formula & space group & case & functional & surface energy per unit area [J m-2] \\
\hline
PdNiSn & P2$_{1}$/m, #11 & (1 0 0) slab, 7.7 Å film & r2SCAN meta-GGA & 1.36 \\